Calculated properties

We ran r²SCAN on Sr2AlSbO5 (Pca21, #29) and found that its ΔEf is -2.8 eV atom⁻¹.
We ran r²SCAN on intermetallic ScAu2Al2 (C2/m, #12) (spin-paired calculation) and found that its ΔEf is -0.7 eV atom⁻¹.